DFT results

RPBE on r2SCAN+rVV10 geometries run on one Re atom on free-standing monolayer h-BN with a four-atom hole (one N and its three neighbours) (remark: the same calculation in r2SCAN+rVV10 missed its lab check) finished: lowest-energy-site energy with respect to an adatom on the pristine monolayer = -8.43 eV
HSE06+rVV10 on r2SCAN+rVV10 geometries run on single Re atom on free-standing graphene with a six-atom vacancy (one ring removed) whose 6 edge atoms are each terminated by one F (remark: the same calculation in r2SCAN+rVV10 missed its lab check) finished: ΔE_TS for passing through the sheet (ref. adatom on pristine sheet) = 0.90 eV